First-principles data

amorphous InGaZnO4, O atom (neighbours Ga at 1.92 Å (which has 4 O), Ga at 2.12 Å (5 O), In at 2.16 Å (5 O), In at 2.22 Å (5 O); 3.6 Å from the defect) at interstitial H (charge -1; as H on metal; nearest metals Zn at 1.7 Å, In at 1.9 Å, Zn at 2.6 Å, Zn at 3.4 Å and Ga at 3.4 Å) / r2SCAN (remark: not checked against measurements; a learned potential made the glass; usually not the lowest form at this charge; without the cell's charged background, about 0.2 eV higher per unit of positive charge; with the core hole its sign may differ) / initial-state O 1s core-level shift (CLS) from the mean O binding energy in the defect-free film: 0.86 eV / ΔE$_B$(O 1s, initial state) with respect to the same site in the defect-free cell: 0.24 eV
α-cristobalite SiO$_2$(101) slab bearing 4.9 single silanols (≡Si-OH) per square nanometer of surface, band of the bend of OH bonded to Si (mixed with the Si-O stretch of OH bonded to Si; 3 modes per cell) at the reacting site after the step O-H* + HfBr4 → O-HfBr3* + HBr, 1.6 nm² cell / r2SCAN+rVV10 (remark: the product may have lower forms; less sure, as it couples to atoms that were held) / assigned motion's contribution to the vibrational band: 70 %